Calculated properties

DFT-r2SCAN predicts that Fr<sub>2</sub>Hg<sub>2</sub>F<sub>7</sub> [C2/m] has an average Fr Bader charge of 0.95 e, an average Hg Bader charge of 1.43 e and an average F Bader charge of -0.68 e. DFT-r2SCAN gives La<sub>2</sub>GaAl<sub>2</sub> [C2/m] an average La Bader charge of 1.26 e, an average Ga Bader charge of -1.96 e and an average Al Bader charge of -0.28 e.